DFT-r2SCAN gives the cesium potassium hafnium oxide Cs3KHf2O6 [Pmc21] a net moment of 0.00 μB per atom. DFT-r2SCAN predicts that alpha-cesium monoantimonide [P212121] has a net moment of 0.00 μB per atom. DFT-r2SCAN predicts that strontium aluminate [C2] has a net moment of 0.00 μB per atom. DFT-r2SCAN predicts that ditungsten boride [P42/mnm] has a net moment of 0.00 μB per atom.